LiBiSb₂ (Cmmm) was studied in r2SCAN+rVV10, where its heat of formation equals -0.18 eV per atom.

Nb2B3 (Cmcm) was studied in r²SCAN, where its heat of formation equals -0.82 eV per atom.

Within HSE06, PtBe₂ (Fm3̄m) is found to have a heat of formation of -0.31 eV per atom.

Cs₂Sn₂S₃ (I2₁3) was studied in r2SCAN+rVV10, where its heat of formation equals -0.92 eV per atom.

Within HSE06, Li₄MgSeS₂ (I4̄m2) is found to have a heat of formation of -1.42 eV per atom.

Within r2SCAN+rVV10, InTaSe2 (P63/mmc) is found to have a heat of formation of -0.74 eV per atom.

Within r²SCAN, Rb₃TmU₃O₁₂ (R3̄m) is found to have a heat of formation of -3.15 eV per atom.

Within r2SCAN+rVV10, Zr2CBr2 (P-3m1) is found to have a heat of formation of -1.46 eV per atom.

AuSb8Te (R-3m) was studied in r²SCAN, where its heat of formation equals 0.03 eV per atom.

Within r²SCAN, K₂ZnTe₂ (Ibam) is found to have a heat of formation of -1.05 eV per atom.

Cs₂CaSiTe₄ (Fddd) was studied in r2SCAN+rVV10, where its heat of formation equals -1.05 eV per atom.

BaHgSe₂ (Cmc2₁) was studied in vdW-DF-cx, where its heat of formation equals -1.17 eV per atom.

Within r2SCAN+rVV10, Rb₂GeTe₂S (C2/m) is found to have a heat of formation of -0.87 eV per atom.

Within r²SCAN, Zr₄PdSb (I422) is found to have a heat of formation of -0.56 eV per atom.

Nb₂FeC (P6₃/mmc) was studied in r²SCAN, where its heat of formation equals -0.19 eV per atom.

Li6NBr3 (R-3) was studied in HSE06+D3, where its heat of formation equals -1.23 eV per atom.